Simulation summary

* hydroxylated wurtzite ZnO(0001), with 5.6 bridging OH per nm², Cl atom (bonded to Si; accepting an H bond from O) of intact adsorbed SiH2Cl2, coverage 0.92 per nm²: r2SCAN+rVV10 (remark: the slab has an unscreened polarization field; at best metastable, as a reacted form is lower; a bond of the surface opens) d_Cl-Si 2.29 Å, accepted H-bond length (H···acceptor, O donor) 2.19 Å, height above the topmost non-hydrogen atom of the adsorbate-free surface 2.8 Å
* wolfram (W) (Im$\bar{3}$m, #229), adsorbed O* on the (110) facet, unreconstructed, with the step along [1-11], on the vicinal (5 4 -1) surface with terraces 11.6 Å wide, one O per 8.2 Å of step, with O at the step, bonded to 2 W of the terrace and 1 W of the step's foot: PBEsol (remark: not checked against measurements; on a coarse k-mesh; may be a saddle) site energy referenced to the most favourable position at the step 0.59 eV
* aqueous oxidation of the Si-Si bond of SiH(NH2)2-SiH3 (a cluster model of silicon-rich nitride) by HO2⁻, 3 further explicit waters, etchant at 1 mol/L, multistep oxidation: DLPNO-CCSD(T)/CBS//B3LYP-D4 plus ωB97M-V/SMD solvation (remark: this method missed its lab check) reactant-complex free energy at 25 °C, referenced to the free reactants 18.2 kJ mol⁻¹, Gibbs free energy of the first transition state (Si-O bond formation) relative to the separated reactants at 25 °C 31.3 kJ mol⁻¹, relative Gibbs energy of the intermediate adduct (25 °C, separated reactants taken as zero) 4.5 kJ mol⁻¹, G(TS2) − G(separated reactants) at 25 °C (TS2: Si–O formation, Si–Si and O–O cleavage) 22.5 kJ mol⁻¹, ΔG of the product complex vs. separated reactants (25 °C) -559.5 kJ mol⁻¹
* indium zinc oxide (amorphous, 1 In per 1 Zn), 11 O atoms (those within 4 Å of the defect) at an O vacancy (charge +2; the missing O was bonded to 3 In and 1 Zn; nearest metals In at 2.0 Å, Zn at 2.2 Å, In at 2.4 Å, In at 2.5 Å and In at 3.5 Å): r²SCAN (remark: not checked against measurements; a learned potential made the glass; without the cell's charged background, about 0.2 eV higher per unit of positive charge) mean O 1s ΔBE (initial state, same atoms, defective minus defect-free) 0.05 eV
* zinc blende boron monophosphide (F$\bar{4}$3m, #216), vanadium substitutional on boron: r²SCAN nearest-neighbour V–P distance, charge state +1 2.17 Å, distance of the V atom from the lattice site, charge +1 0.45 Å
* tantalum on the Ru sublattice at the Σ3 (111)[1$\bar{1}$0] symmetric tilt grain boundary in RuAl with the CsCl structure, 1.62 solute atoms per nm²: PBEsol + Landauer transport (remark: the same calculation in r2SCAN missed its lab check on pure metals' clean boundaries; may not be converged) RA_doped − RA_clean 0.15 fΩ m², ASR (area-specific resistance) 1.65 fΩ m², mean probability of electron backscattering at the interface 69.5 %, Landauer G/A 0.4218 ×10¹⁵ S/m²
* beta-Si3N4 (P63/m), Hf on Si's site next to P on Si's site, charge 0, spin 1/2, about C1 symmetry, nucleus: N with 3 Si at 1.73 to 1.76 Å, 3.17 Å from the atom with the most spin: HSE06 (remark: this charge is never the stable one) a$_{iso}$(¹⁴N) 38.2 MHz, dipolar hyperfine coupling T of ¹⁴N (A∥ = A$_{iso}$ + 2T) 2.16 MHz, ¹⁴N nuclear quadrupole coupling constant -2.07 MHz, EFG asymmetry parameter η 0.26, net unpaired spin inside the atomic Voronoi polyhedron 0.070 electrons, spin-up minus spin-down s occupation in the atom's PAW sphere 0.012 electrons
* silicon and cerium co-doped Hf$_{0.5}$Zr$_{0.5}$O$_{2}$, monoclinic P21/c polymorph, 6.25% and 6.25% of cation sites respectively, stress-free, one quasi-random Hf14Zr14Si2Ce2O64 cell: HSE06 (remark: not checked against measurements) shortest lattice parameter of the pseudocubic cell 5.146 Å, second-longest pseudocubic lattice parameter 5.147 Å, longest pseudocubic lattice constant 5.381 Å
* rutile stannic oxide (P4$_{2}$/mnm, #136), osmium substitutional on tin, net spin 0 μB at charge +2 and 1 μB at charge +1, in a metastable form at charge +1: r²SCAN (remark: this method missed its lab check) (+2/+1) thermodynamic transition level above the valence band edge 0.52 eV, (+2/+1) thermodynamic transition level below the conduction band edge 1.25 eV
* C₃-back-bonded Si dangling bond near the polar-face interfaces of nitrided SiO$_{2}$ with 4H-SiC, 0.7 Å into the 4H-SiC from interface 1, the Si face, (0001), of 4H-SiC against nitrided SiO2, total charge 0, reaction: Si• + HCl → Si-Cl + H: HISS (remark: one path at one site in one model; not checked against measurements) forward reaction barrier 0.25 eV, reverse reaction barrier 0.77 eV, E$_{FS}$ − E$_{IS}$ -0.52 eV
* baddeleyite-type hafnium dioxide, sulfur substitutional on oxygen paired with a tantalum substitutional on hafnium, charge 0, spin 1/2, on the O site with 3 Hf at a mean 2.08 Å, about C1 symmetry, nucleus: O with 2 Hf at 2.06 to 2.08 Å and 1 Ta at 2.10 Å, 2.1 Å from the atom with the most spin: r2SCAN on HSE06 geometries net unpaired spin inside the atomic Voronoi polyhedron 0.046 electrons
* α-cristobalite SiO2(101) with 4.9 F per nm², ligand transfer F* + SnCl2 → Cl* + SnFCl, which hands Cl to a top Si atom (originally bonded to 3 O and 1 F), 1.63 nm² cell: r2SCAN+rVV10 Bader charge of the reacting Si atom at the transition state 3.30 e, Bader charge of the reacting F atom at the transition state -0.79 e, Bader charge of the reacting Sn atom at the transition state 1.34 e, Bader charge of the reacting Cl atom at the transition state -0.73 e
* Ag adatom on freestanding pristine 1H-WSe$_{2}$ monolayer, biaxially stretched by 4%, where it lands, in a periodic sheet of 81 atoms: r2SCAN+rVV10 HOMO energy relative to the vacuum level on the atom's side -4.32 eV, bottom empty electronic level, measured from the vacuum level on the side where the atom sits -4.25 eV
* intermediate of the gas-phase silylation Ir(EtCp)(CO)2 + SiH4 → Ir(SiH3)(CO)2 + EtCpH, singlet, whose only reacting bonds are the old Ir-C and the new Ir-Si; EtCpH: 1-ethylcyclopentadiene: ωB97X-D3(BJ) S − ΣS(free reactants) at 298 K, 1 bar -143.0 J/(mol K), additional inter-reactant Ir–H bond distance 1.62 Å, Ir-H Mayer bond order (extra bond between the reactants) 0.79, Hirshfeld charge of the first reactant fragment 0.11 e
* niobium mononitride (NbN) (P$\bar{6}$m2, #187), vacancy-assisted calcium migration, on Nb's site, paired with a vacancy of Nb: optB86b-vdW on r2SCAN geometries (remark: not checked against measurements; a structure wasn't relaxed in its final electronic state) solute–vacancy binding enthalpy at 0 K (positive when the pair is bound) 0.71 eV
* FE Hf$_{0.5}$Zr$_{0.5}$O$_{2}$ (orthorhombic, Pca21, (001) orientation) contacted on both sides by TaC(001) electrodes shorted together, 8 cation planes thick, ordered alloy, rock-salt TaC strained to fit the film, abrupt single-domain model, polarization counted from cubic fluorite: PBEsol with a finer k-mesh on r2SCAN+rVV10 geometries (remark: the same calculation in r2SCAN+rVV10 missed its lab check; the electrode is strained by up to 5.3%; includes any change in the interface's bonding) Δφ$_{Bn}$ on switching P from pointing toward the electrode to pointing away from it 1.44 eV
* w-AlN(0001) capacitor (Pt(111) electrodes, shorted, V = 0), 8 cation planes thick, fcc Pt strained to fit the film, abrupt single-domain model, with 1 N removed and 1 O added for each outermost cation at its top interface, polarized away from the top interface, planes counted from the interface that the polarization points away from: r2SCAN+rVV10 (remark: not checked against measurements; an electrode reconstructed) out-of-plane polar cation–anion displacement in cation layer 8 0.64 Å
* a 6-atom Mn cluster on monolayer MoTe2, lowest form found, unreacted with the surface: PBEsol (remark: the same calculation in r2SCAN+rVV10 missed its lab check; rests on an intact structure that is metastable against reacting with the surface; its magnetic state differs between methods) energy released per atom on forming the adsorbed cluster from free gas-phase atoms (positive if exothermic) 2.35 eV, ΔE of fission into supported clusters of size 3 and 3 0.13 eV
* titanium diboride (TiB$_{2}$) (P6/mmm, #191), vacancy-assisted lithium migration, on Ti's site, paired with a vacancy of Ti: optB86b-vdW on r2SCAN geometries (remark: the same calculation in r2SCAN missed its lab check; may not be converged with the cell's size) extrinsic diffusion activation energy (fixed vacancy concentration) 5.33 eV
* monoclinic ZrO2(010) between TiN(001) electrodes with 5.5 more O per nm², Ti atom (bonded to 5 N at 2.04 to 2.33 Å, 1 O at 2.12 Å and 1 Cl at 2.48 Å; bonded to the added Cl; in the electrode's outer plane) at interstitial Cl (2.3 Å into the monoclinic ZrO2(010) from the electrode's outer plane) in a stack: PBEsol ΔSCF on r2SCAN geometries (remark: atoms' shifts narrowly missed their lab check; one small model of the interface) Ti 2p3/2 CEBE (zero at E$_{F}$, scale calibrated to one measured line) 456.32 eV, Ti 2p XPS chemical shift from the mean line of the electrode interior in the defect-free stack 0.83 eV, Ti 2p initial-state shift with respect to the average binding energy in the electrode interior of the defect-free stack 0.88 eV, screening contribution to the Ti 2p binding-energy shift, referenced to the average inside the electrode of the defect-free stack -0.05 eV
* Zn on W's site in amorphous W50Si20N30, mean over sites: r²SCAN (remark: not checked against measurements; a learned potential made the glass; some hops differ from the host atom's; only 2 sites gave a value; sites were chosen for an easy hop of the host's atom) E$_{b}$(solute–V_W), neighbouring pair, positive for attraction 0.27 eV, Q − Q$_{self}$ for the vacancy hop, with W as the self-diffusing atom (barrier difference less binding) -1.80 eV
* triniobium aluminide (Nb$_{3}$Al) (Pm$\bar{3}$n, #223), substrate-free layer, 1.24 nm thick, parallel to the (100) plane, 9 atomic layers, both faces Al/Nb-terminated, 300 K, current along the more conductive in-plane <100> axis: PBEsol + non-self-consistent spin-orbit coupling on rescaled r2SCAN geometries (remark: not checked against measurements; functionals differ widely on its moments) ballistic conductance per unit width for a Fermi level shift of -0.2 eV 8.12 G₀/nm, ballistic conductance per unit width for a Fermi level shift of -0.1 eV 8.40 G₀/nm, ballistic conductance per unit width for a Fermi level shift of +0.1 eV 7.86 G₀/nm, ballistic conductance per unit width for a Fermi level shift of +0.2 eV 8.43 G₀/nm
* indium zinc oxide (amorphous, 1 In per 3 Zn), O atom (bonded to 1 In and 3 Zn; 3.37 Å from the defect) at interstitial H (charge -1; as a hydroxyl; nearest metals In at 2.6 Å, Zn at 2.7 Å, In at 2.7 Å, Zn at 2.9 Å and Zn at 2.9 Å): r²SCAN (remark: not checked against measurements; a learned potential made the glass; it may ionize in a larger cell; metals trap two of the electrons, and in HSE06 such forms are almost never as stable as charge +1; includes a lasting rearrangement of the glass; without the cell's charged background, about 0.2 eV higher per unit of positive charge; with the core hole its sign may differ) O 1s XPS binding energy shift (initial-state approximation) referenced to the mean of all O sites in the defect-free film -0.20 eV, initial-state contribution to the O 1s binding energy shift, referenced to the same atom with no defect present -0.43 eV
* NaCl-type MgO–ZnO superlattice with (110) orientation, 2 and 2 cation planes in turn, stress-free, space group Pmmn: PBEsol (remark: not checked against measurements) lowest optical phonon frequency at q = 0 (16-atom cell, no non-analytic correction) 127 1/cm, highest optic-mode wavenumber at the Brillouin-zone centre (cell of 16 atoms, LO–TO splitting omitted) 534 1/cm
* 3C-SiC(001) 2×1 covered by H, reaction SiH2(g) + H* → SiH3* (insertion in a surface bond) at a surface Si atom, 1.52 nm² cell: ωB97M-V//r2SCAN+rVV10 (remark: not checked against measurements; a structure isn't fully relaxed) ΔE$_{ads}$ before reaction (negative if bound) -0.88 eV, E$_{rxn}$ (product vs. separated reactants) -2.43 eV
* a free-standing (100) film of 6 cation layers cut from polar orthorhombic (Pca21) ZrO2, polar axis c, with 1 × (3 O replaced by 2 N) on each face per 26 Å² cell: r2SCAN+rVV10 (remark: the same calculation in HSE06 missed its lab check; the k-mesh can miss a band edge) E$_{vac}$ − E$_{VBM}$(bulk) averaged over both surfaces 8.00 eV
* N vacancy near the interface of a Si$_{3}$N$_{4}$ layer on the polar faces of GaN, 6.0 Å into the GaN from interface 2, the N face, (000-1), of GaN against Si3N4, at a site bonded to 4 Ga: HSE06 (remark: one site in one model) peak single-atom spin from Hirshfeld population analysis, on Ga, in the 0 charge state 0.17 Bohr magnetons
* the aqueous equilibrium [Sn(C2H3O2)(OH)3(H2O)2] + C2H4O2 ⇌ [Sn(C2H3O2)2(OH)2(H2O)2] + H2O, ligand, in any protonation state: acetate: ωB97M-V/C-PCM//B3LYP-D4 with no outer waters (remark: not checked against measurements, and ωB97M-V/SMD's mean absolute error on binding constants is 9.3 log units) log K value for the reaction at 25 °C 2.5
* a single Co adatom on Al(111) with Mg in a quarter of its top layer: transition-state theory on PBEsol with r2SCAN+rVV10's prefactor (remark: not checked against measurements; the adatom is metastable, as it's lower once it enters or rearranges the surface; functionals disagree on its spin; the added element's arrangement is assumed; the prefactor is assumed, and may be tenfold off; only a scale, as the barrier is under 3 kT) site-exchange rate per path with a top-layer atom, 25 °C 4.3e+12 s⁻¹, site-exchange rate per path with a top-layer atom, 100 °C 4.3e+12 s⁻¹, site-exchange rate per path with a top-layer atom, 250 °C 4.4e+12 s⁻¹, site-exchange rate per path with a top-layer atom, 400 °C 4.4e+12 s⁻¹
* crystalline CuCl$_{2}$ (C2/m), etch reaction CuCl2(s) + Hacnac(g) → CuCl(acnac)(g) + HCl(g) (acnac = 4-iminopent-2-en-2-olate): r2SCAN+rVV10 energy change of the overall reaction per etched atom 1.44 eV
* bare bixbyite In2O3(111), surface O atom (bonded to 3 In, and to Ta of the adsorbate; 0.5 Å below the adsorbate-free surface's top heavy atom) beside reacted TaCl5 (split into Cl4Ta (on In and O) and Cl (on In)), coverage 0.56 per nm²: r2SCAN+rVV10 (remark: other products may be lower) shortest O–In bond 2.13 Å, longest O–In bond length 2.28 Å, oxygen–tantalum bond distance to the adsorbate 2.05 Å
* β-ZrF$_{4}$(100) plus one ZrF$_{4}$ formula unit, reaction Zr* + 4 F* + H2(g) → ZrHF3(g) + HF(g) at the added Zr atom (originally bonded to 6 F), 1.54 nm² cell: ωB97M-V//r2SCAN+rVV10 (remark: r2SCAN+rVV10 missed its lab check on which materials etch) energy change of the overall reaction per etched atom 4.16 eV